Calculated properties

PET-OMAD-S (machine-learned potential) gives monoclinic TiAu6In [C2/m, no. 12] a Hill-averaged shear modulus GH of 29.30 GPa, an E_VRH of 82.26 GPa, a ν_VRH of 0.404, a polycrystalline longitudinal elastic wave velocity vl of 3.340 km s⁻¹, a polycrystalline shear wave velocity of 1.343 km s⁻¹ and a ΘD (elastic) of 175.5 K. r2SCAN meta-GGA gives Ga4SiC4 [P63mc] (+1.5% biaxial strain in the (0001) plane, other dimensions held) an electron effective mass m* of 0.27 m₀. GGA-PBEsol gives tetragonal MnCo2Ga3 [P4/mmm, no. 123] an a-axis lattice constant of 2.775 Å, a unit-cell parameter c of 9.261 Å, a theoretical density of 8.896 g/cm3, a nearest-neighbor distance averaged over all atoms of 2.477 Å, a minimum distance from Ga to its nearest neighbors of 2.454 Å and a maximum first-shell bond length around gallium of 2.964 Å. OFR2 predicts that orthorhombic AuZnBi [Cmcm, no. 63] has a mean density of states in a window of roughly ±0.2 eV centred on EF of 0.314 states/eV per atom.